Sc₆MnBi₂ [P6̄2m]; DFT (PBEsol); formation energy from the elements -0.45 eV/atom